First-principles data

| Crystal | Symmetry | Functional | V/N [Å³/atom] |
|---|---|---|---|
| La2Ru4ZnSn3 | P-4m2, #115 | r²SCAN | 21.3 |